Calculated properties

IrU2C2 in I4/mmm; DFT (r2SCAN); net magnetic moment: 0.5 μB/atom
Sn2Cs4Te7 in C2/c; r2SCAN+rVV10; net magnetic moment: 0.0 μB/atom
WNbTa3 in I4mm; DFT (r2SCAN); net magnetic moment: 0.0 μB/atom
Mg4TiN4 in P-1; r2SCANh; net magnetic moment: 0.0 μB/atom
corundum-type In2O3 in R-3c; r2SCAN+U; net magnetic moment: 0.0 μB/atom
Pt5Mn in P4/mmm; DFT (r2SCAN); net magnetic moment: 0.0 μB/atom
WSn3O6 in P1; DFT (r2SCAN); net magnetic moment: 0.0 μB/atom
Ti3ON in C2/m; DFT (r2SCAN); net magnetic moment: 0.0 μB/atom
Mn4H7 in P63/mmc; r2SCAN+rVV10; net magnetic moment: 0.0 μB/atom
Ga4HgSb4Te in Cm; DFT (r2SCAN); net magnetic moment: 0.0 μB/atom
Cu2CdSnTeS3 in Cm; DFT (r2SCAN); net magnetic moment: 0.0 μB/atom
YVO4 in I41/amd; r2SCAN+rVV10; net magnetic moment: 0.0 μB/atom
VTaGeC in P-3m1; DFT (r2SCAN); net magnetic moment: 0.0 μB/atom
PbTa3S6 in P63/mcm; DFT (r2SCAN); net magnetic moment: 0.0 μB/atom
AlCr3C2 in P-6m2; DFT (r2SCAN); net magnetic moment: 0.9 μB/atom
chalcopyrite CdGeAs2 in I-42d; HSE06+D3; net magnetic moment: 0.0 μB/atom